Computed values

(001)-oriented polar orthorhombic Hf0.5Zr0.5O2 (space group Pca2_1) between short-circuited titanium-terminated TiN(111) electrodes (8 cation planes thick, ordered alloy, rock-salt TiN strained to fit the film, abrupt single-domain model, polarization counted from cubic fluorite, with 1/2 O added and 1/2 H added for each outermost cation at its top interface, polarized away from the top interface) was studied in TASK on r2SCAN+rVV10 geometries (remark: the same calculation in HSE06 missed its lab check; the film became distorted at an interface), where its n-type Schottky barrier with polarisation pointing away from the interface equals 0.97 eV, its Schottky barrier for electrons Φ_Bn (P toward the contact) equals 0.45 eV, its hole barrier height for polarization directed away from the interface equals 4.34 eV and its hole barrier height for polarization directed toward the interface equals 4.86 eV.
Within RPBE on r2SCAN+rVV10 geometries, a capacitor at V = 0 (film: wurtzite Al0.67Sc0.33N (0001), both electrodes: TiN (111) with Ti termination) (8 cation planes thick, ordered alloy with zigzag chains of the rarer cation, rock-salt TiN strained to fit the film, single domain, with Al in place of the metal of the electrode's first plane at its top interface, polarized toward the top interface) (remark: the same calculation in HSE06 missed its lab check; the electrode is strained by up to 5.6%) is found to have an n-type Schottky barrier with polarisation pointing away from the interface of 0.57 eV, a Schottky barrier for electrons Φ_Bn (P toward the contact) of 1.46 eV, a hole barrier height for polarization directed away from the interface of 2.47 eV and a hole barrier height for polarization directed toward the interface of 1.58 eV.
a shorted capacitor of polar (Pca21) Hf0.5Zr0.5O2 (001) between O-ended RuO2(100) electrodes (8 cation planes thick, ordered alloy, rutile RuO2 strained to fit the film, abrupt single-domain model, polarization counted from cubic fluorite, with 1/2 O added and 1/2 H added for each outermost cation at its top interface, polarized away from the top interface) was studied in TASK on r2SCAN+rVV10 geometries (remark: the same calculation in HSE06 missed its lab check; sensitive to spin; the film became distorted at an interface), where its n-type Schottky barrier with polarisation pointing away from the interface equals 4.45 eV, its Schottky barrier for electrons Φ_Bn (P toward the contact) equals 2.62 eV, its hole barrier height for polarization directed away from the interface equals 0.89 eV and its hole barrier height for polarization directed toward the interface equals 2.72 eV.
(001)-oriented polar orthorhombic Hf0.5Zr0.5O2 (space group Pca2_1) between short-circuited carbon-terminated TaC(111) electrodes (8 cation planes thick, ordered alloy, rock-salt TaC strained to fit the film, single domain, polarization counted from cubic fluorite) was studied in LDA on r2SCAN+rVV10 geometries (remark: the same calculation in HSE06 missed its lab check; an electrode reconstructed; an interface reacted), where its Schottky barrier for electrons Φ_Bn (P toward the contact) equals 2.30 eV and its hole barrier height for polarization directed toward the interface equals 1.75 eV.
Within RPBE on r2SCAN+rVV10 geometries, a wurtzite AlN(0001) capacitor with short-circuited Pt(111) electrodes (8 cation planes thick, fcc Pt strained to fit the film, abrupt single-domain model, with 1/3 H added for each outermost cation at its top interface, polarized away from the top interface) (remark: the same calculation in HSE06 missed its lab check; an electrode reconstructed) is found to have an n-type Schottky barrier with polarisation pointing away from the interface of 2.93 eV, a Schottky barrier for electrons Φ_Bn (P toward the contact) of 3.03 eV, a hole barrier height for polarization directed away from the interface of 1.41 eV and a hole barrier height for polarization directed toward the interface of 1.31 eV.
a short-circuited bottom SrRuO3(001) (SrO-terminated) / tetragonal P4mm BaTiO3(001) / top Pt(001) capacitor (17 cation planes thick, ending in TiO2, cubic perovskite SrRuO3 and fcc Pt strained to fit the film, abrupt single-domain model, polarized away from the top interface, reached by spontaneous reversal from the opposite polarity) was studied in RPBE on r2SCAN+rVV10 geometries (remark: the same calculation in HSE06 missed its lab check; sensitive to spin; a band edge is near the Fermi level in r2SCAN+rVV10, so carriers may spill into the film), where its n-type Schottky barrier with polarisation pointing away from the interface equals 0.31 eV, its Schottky barrier for electrons Φ_Bn (P toward the contact) equals 0.07 eV, its hole barrier height for polarization directed away from the interface equals 1.60 eV and its hole barrier height for polarization directed toward the interface equals 1.84 eV.
Within PBEsol with a finer k-mesh on r2SCAN+rVV10 geometries, a ferroelectric Pca2_1 ZrO2(111) film sandwiched between Ru(0001) electrodes under short-circuit conditions (6 cation planes thick, hcp Ru strained to fit the film, abrupt single-domain model, polarization counted from cubic fluorite, with 1/2 H added for each outermost cation at its top interface, polarized away from the top interface) (remark: the same calculation in HSE06 missed its lab check) is found to have an n-type Schottky barrier with polarisation pointing away from the interface of 1.44 eV, a Schottky barrier for electrons Φ_Bn (P toward the contact) of 1.58 eV, a hole barrier height for polarization directed away from the interface of 2.36 eV and a hole barrier height for polarization directed toward the interface of 2.22 eV.
a short-circuited CoSi2(001)/Hf0.5Zr0.5O2(001)/CoSi2(001) capacitor with a ferroelectric Pca2_1 film and Si-terminated electrodes (8 cation planes thick, ordered alloy, fluorite-type CoSi2 strained to fit the film, abrupt single-domain model, polarization counted from cubic fluorite, with 1/2 H added for each outermost cation at its top interface, polarized away from the top interface) was studied in PBEsol with a finer k-mesh on r2SCAN+rVV10 geometries (remark: the same calculation in HSE06 missed its lab check; the electrode is strained by up to 5.1%), where its n-type Schottky barrier with polarisation pointing away from the interface equals 1.12 eV, its Schottky barrier for electrons Φ_Bn (P toward the contact) equals 1.29 eV, its hole barrier height for polarization directed away from the interface equals 2.89 eV and its hole barrier height for polarization directed toward the interface equals 2.73 eV.